Calculated properties

At the r2SCAN meta-GGA level, Ca4Mg3CoS8 (Fmm2) shows an average distance between Co and its 5 nearest neighbours of 2.395 Å.